Calculated properties

ordered ZnS0.5Te0.5 [R3m], -1.6% isotropic strain within the (0001) plane
functional: PBE+D3
remark: without LO-TO splitting
ω_max(Γ): 303 cm-1

CaMgCl4 [C2/m], -1% strain applied along the [010] axis
functional: PET-OMAD-S+D3(BJ) (machine-learned potential)
remark: without LO-TO splitting
ω_max(Γ): 323 cm-1